monoclinic HfO2 in P2_1/c, No. 14, F_O-Si_Hf associate, charge 0, spin 1/2, on the O site with 3 Hf at a mean 2.08 Å, about C1 symmetry, nucleus: O with 1 Si at 1.72 Å and 2 Hf at 2.12 to 2.13 Å, 1.72 Å from the atom with the most spin
functional: r²SCAN on HSE06 geometries
spin-up minus spin-down electron count in the atom's Voronoi cell: 0.047 electrons

4H-SiC, substitutional As impurity at the Si site complexed with a substitutional vanadium impurity at the Si site, 4H polytype, charge 0, spin 1, on the hexagonal site of Si and the quasi-cubic site of Si, about Cs symmetry, nucleus: Si with 4 C at 1.84 to 1.90 Å, 3.09 Å from the atom with the most spin, mean of 2 alike
functional: hybrid DFT (HSE06)
spin-up minus spin-down electron count in the atom's Voronoi cell: 0.009 electrons
net s-electron spin within the atom's projector augmented-wave sphere: 0.003 electrons
integrated p spin density inside the atomic PAW sphere: 0.004 electrons
atomic d spin population ρ_d (PAW sphere): -0.001 electrons

Si-I, Sn_Si-Cu_i associate, charge 0, spin 1/2, about C2v symmetry, nucleus: Si with 4 Si at 2.34 to 2.36 Å, 4.77 Å from the atom with the most spin, mean of 2 alike
functional: PBEsol on HSE06 geometries
remark: probably depends on the cell's size
spin-up minus spin-down electron count in the atom's Voronoi cell: 0.019 electrons